Calculated properties

We ran MEAM (force field) on Mn₂CoNi₁₂ [No. 12] and found that its shear modulus (Hill average) is 82.59 GPa, its Young's modulus (Hill average) is 215.2 GPa, its highest zone-centre vibration of the computed cell is 297.7 cm⁻¹, its energy of mixing from CoNi4 and MnNi4 in the R-3m structure is -9.058 meV/atom, its Poisson's ratio (Hill average) is 0.303 and its longitudinal speed of sound in a polycrystal is 5.792 km/s.

When ordered Ti₄Al₂.₅Ga₀.₅ [No. 71] is calculated with SevenNet-0 (machine-learned potential), the shear modulus (Hill average) is 36.79 GPa, the Young's modulus (Hill average) is 99.59 GPa, the highest zone-centre vibration of the computed cell is 463.0 cm⁻¹, the energy of mixing from Ti4Al3 and Ti4Ga3 in the P6/mmm structure is -5.872 meV/atom, the Poisson's ratio (Hill average) is 0.353 and the longitudinal speed of sound in a polycrystal is 6.220 km/s.

When Na2CdSiSe4 [I-42m] is calculated with PET-MAD-S 1.6 (machine-learned potential), the shear modulus (Hill average) is 14.41 GPa, the Young's modulus (Hill average) is 37.28 GPa, the elastic constant C11 is 41.39 GPa, the elastic constant C12 is 24.02 GPa, the elastic constant C13 is 13.95 GPa and the elastic constant C33 is 92.16 GPa.

When Sb₄O₂S₂TeSe [No. 8] is calculated with r²SCAN+D3(BJ), the shear modulus (Hill average) is 18.37 GPa, the Young's modulus (Hill average) is 45.03 GPa, the energy of mixing from Sb2OSSe and Sb2OSTe in the C2/m structure is 2.778 meV/atom and the Poisson's ratio (Hill average) is 0.226.

We ran SevenNet-0 (machine-learned potential) on Co₂CdSi [No. 65] and found that its shear modulus (Hill average) is 56.84 GPa, its Young's modulus (Hill average) is 154.8 GPa, its elastic constant C11 is 312.4 GPa, its elastic constant C12 is 169.5 GPa, its elastic constant C13 is 123.7 GPa and its elastic constant C33 is 245.1 GPa.

When Mn₂Fe₃Co₂ [No. 12] is calculated with MEAM (force field), the shear modulus (Hill average) is 56.90 GPa, the Young's modulus (Hill average) is 154.2 GPa, the Poisson's ratio (Hill average) is 0.355, the longitudinal speed of sound in a polycrystal is 5.618 km/s, the transverse speed of sound in a polycrystal is 2.660 km/s and the elastic Debye temperature is 392.9 K.

We ran DFT (PBEsol) on InGaAsSb [P3m1] and found that its shear modulus (Hill average) is 27.41 GPa, its Young's modulus (Hill average) is 70.20 GPa, its elastic constant C11 is 93.60 GPa, its elastic constant C12 is 37.97 GPa, its elastic constant C13 is 26.07 GPa and its elastic constant C33 is 112.3 GPa.

When BaSrMgGa2As4 [Cm] is calculated with SevenNet-0 (machine-learned potential), the shear modulus (Hill average) is 14.85 GPa, the Young's modulus (Hill average) is 39.80 GPa, the highest zone-centre vibration of the computed cell is 223.6 cm⁻¹, the energy of mixing from Sr2MgGa2As4 and Ba2MgGa2As4 in the C2/m structure is -0.035 meV/atom, the Poisson's ratio (Hill average) is 0.340 and the longitudinal speed of sound in a polycrystal is 3.508 km/s.